First-principles data

compound  system  functional  remark  d(C–H) [Å]  C–C(adsorbate) bond length [Å]
amorphous SiO2 bearing 4.1 silicon-bound CH3 groups per square nanometer  surface C atom (bonded to 3 H, and to C of the adsorbate; 1.4 Å above the adsorbate-free surface's top heavy atom) beside reacted acetone (turned into C4H9O (with CH3 from the slab, on Si)), coverage = 0.69/nm2  r²SCAN+rVV10  one small patch, and a learned potential made the glass; other products may be lower  1.09  1.52